DFT results

At the r²SCAN level, a Ga atom (bonded to 4 O; 2.99 Å from the defect) at an O vacancy holding two H (charge +2; as one H on metal and a hydroxyl; the missing O was bonded to 2 In, 1 Ga and 1 Zn; nearest metals In at 2.0 Å, Zn at 2.1 Å, Ga at 2.3 Å, In at 2.8 Å and Zn at 3.2 Å) in a-InGaZnO4 (remark: not checked against measurements; a learned potential made the glass; without the cell's charged background, about 0.2 eV higher per unit of positive charge; with the core hole its sign may differ) shows a Ga 1s binding energy shift in the initial-state approximation, relative to the Ga mean in the pristine film of 0.18 eV and a Ga 1s BE shift (initial state only, same atom, defective minus pristine) of 0.24 eV.